Computed values

r2SCAN+rVV10 predicts that the reaction Hf-O-H* + HfCl4 → Hf-O-HfCl3* + HCl (next cycle's ligand exchange; following O-H* + HfCl4 → O-HfCl3* + HCl and then O-HfCl3* + H2O → O-HfCl2(OH)* + HCl and then O-HfCl2(OH)* + H2O → O-HfCl(OH)2* + HCl and then O-HfCl(OH)2* + H2O → O-Hf(OH)3* + HCl; the grafted Hf is bonded to one O and one OH of the surface) on silanol-terminated SiO2(101) in the α-cristobalite structure, αOH = 4.9 OH/nm² (single silanols only) (slab model with a 1.63 nm² lateral cell) has a H-Cl distance at the transition state (a bond that the reaction forms) of 1.33 Å, a Hf-O distance at the transition state (a bond that the reaction forms) of 2.02 Å, a O-H distance at the transition state (a bond that the reaction breaks) of 1.76 Å, a Hf-Cl distance at the transition state (a bond that the reaction breaks) of 2.75 Å and a lower bound on the transition state's imaginary frequency of 185 cm-1.